DFT results

Cs1 I6 V1 [F-43m] by optPBE-vdW => mean density of states in a window of roughly ±0.2 eV centred on EF 1.315 states/eV per atom, spin polarization P close to the Fermi level 61.48 %, maximum site-projected spin moment 0.986 Bohr magnetons
Sn3 Ti2 [Fdd2] by DFT (PBEsol) => mean density of states in a window of roughly ±0.2 eV centred on EF 0.809 states/eV per atom
ordered Hf0.5Zr0.5I2Cl [C2] by optB88-vdW (remark: doubtful) => mean density of states in a window of roughly ±0.2 eV centred on EF 0.502 states/eV per atom
Al2 B2 Fe2 Pd1 [Cmmm] by DFT (LDA) => mean density of states in a window of roughly ±0.2 eV centred on EF 0.485 states/eV per atom, spin polarization P close to the Fermi level -1.49 %, maximum site-projected spin moment 0.824 Bohr magnetons
Cd2 Cl2 Te1 [P-3m1] by PBEsol+D3(BJ) => mean density of states in a window of roughly ±0.2 eV centred on EF 0.077 states/eV per atom
Ag2 Bi1 In5 Ni2 [P3m1], under biaxial strain of +3% in the (0001) plane, other dimensions fixed by AM05 => mean density of states in a window of roughly ±0.2 eV centred on EF 0.500 states/eV per atom
hexagonal palladium monotelluride, [0001]–[1-100] shear strain: +1.12% by DFT (PBEsol) => mean density of states in a window of roughly ±0.2 eV centred on EF 0.494 states/eV per atom, mean carrier speed at the Fermi energy 6.045 10⁵ m/s, energy relative to the unstrained structure 0.171 meV/atom, tangential stress 0.236 GPa
Au4 Cd3 La1 [P4/mmm] by BLYP => mean density of states in a window of roughly ±0.2 eV centred on EF 0.406 states/eV per atom
Nb8V [I4/mmm], -2.4% uniaxial strain along [001], other dimensions held by DFT (PBEsol) => mean density of states in a window of roughly ±0.2 eV centred on EF 1.421 states/eV per atom, energy relative to the unstrained structure 9.004 meV/atom, stress along the uniaxial loading direction (positive for tension) -6.962 GPa
Co1 Hf3 Sb2 Ti3 [P-62m] by DFT (LDA) => mean density of states in a window of roughly ±0.2 eV centred on EF 0.757 states/eV per atom
Au1 Sn1 Sr2 [Amm2], keeping the Sr2AuAl lattice by hybrid DFT (HSE06) => mean density of states in a window of roughly ±0.2 eV centred on EF 0.637 states/eV per atom, mean carrier speed at the Fermi energy 4.117 10⁵ m/s, isotropic shear modulus μ (Hill approximation) 9.25 GPa, E_VRH 25.70 GPa, polycrystalline Poisson's ratio ν (Hill average) 0.390, polycrystalline longitudinal sound velocity 2.846 km s⁻¹
B1 C1 Sc6 [P2/m] by DFT (LDA) => mean density of states in a window of roughly ±0.2 eV centred on EF 1.251 states/eV per atom
In1 Sb1 Sn1 [P6_3mc] by hybrid DFT (HSE06) => mean density of states in a window of roughly ±0.2 eV centred on EF 0.344 states/eV per atom
Ti2 W5 [C2/m] by DFT (PBEsol) => mean density of states in a window of roughly ±0.2 eV centred on EF 0.791 states/eV per atom
MnFeGe [Pmmn] by LDA (VWN) => mean density of states in a window of roughly ±0.2 eV centred on EF 0.651 states/eV per atom, spin polarization P close to the Fermi level -40.94 %, maximum site-projected spin moment 2.742 Bohr magnetons
Hf2 In1 P1 [P6_3/mmc], under biaxial strain of +0.75% in the (0001) plane by DFT (r2SCAN) => mean density of states in a window of roughly ±0.2 eV centred on EF 0.287 states/eV per atom, energy relative to the unstrained structure 1.165 meV/atom, average in-plane stress (tensile positive) 1.222 GPa